Within r2SCAN, aluminum on Mo sites in the tetragonal MoSi2(110) / N-terminated WC-type TaN(0001) coincidence interface (one impurity atom per 0.71 nm², near-coincidence match of 4:9 surface cells, in-plane rotation 0.1°, misfit accommodated by straining TaN 2.8% and 2.5%) (remark: not checked against measurements; an idealized interface, with no sites tried inside the TaN; a lower, rearranged form isn't counted; may not be fully relaxed) is found to have a lowest segregation energy, referenced to a substitutional site in bulk MoSi2 (negative values favour segregation) of -4.15 eV.
substitutional W on the Mo sublattice at the (211) twin boundary in C11b MoSi2 (Mo substitutional site, 1.6 Å off the boundary plane, 1 solute/0.85 nm²) was studied in r2SCAN (remark: not checked against measurements), where its solute binding energy relative to a substitutional site in bulk MoSi2, negative if bound equals 0.00 eV.
B substituting for Si at the coincidence interface of tetragonal MoSi2(110) with Ru(0001) (solute on the most open Si site, 1.24 nm² per solute atom, 7:19 surface-cell match, 4.2° rotation, Ru strain 1.6% and 1.3%) was studied in r2SCAN (remark: not checked against measurements; an idealized interface, with no sites tried inside the Ru), where its solute binding energy relative to a substitutional site in bulk MoSi2, negative if bound equals 0.23 eV.
Mo substituting for Si at the coincidence interface of tetragonal MoSi2(110) with O-terminated α-quartz SiO2(0001) (substituting on the most open Si site, one antisite atom per 1.59 nm², matched at 9:7 surface cells, rotated by 19°, SiO2 strained by 4.4% and 4%) was studied in r2SCAN (remark: not checked against measurements; an idealized interface, with no sites tried inside the SiO2; the partner has distorted), where its solute binding energy relative to a substitutional site in bulk MoSi2, negative if bound equals -1.82 eV.